Formula; Symmetry; System; Method; Remark; CQ(⁹¹Zr) [MHz]
monoclinic ZrO2; P21/c; Al on Zr's site next to Cl on O's site, charge -1, spin 1/2, on the O site with 3 Zr at a mean 2.09 Å, about C1 symmetry, nucleus: Zr with 7 O at 2.03 to 2.33 Å, 3.96 Å from the atom with the most spin; DD-PBE0 on HSE06 geometries; not checked against measurements; -31.9